Simulation summary

MoAg in Cmmm, uniaxial strain ε = -1.5% along [100]
functional: DFT (PBEsol)
distance from Ag to its farthest first-shell neighbor: 3.302 angstrom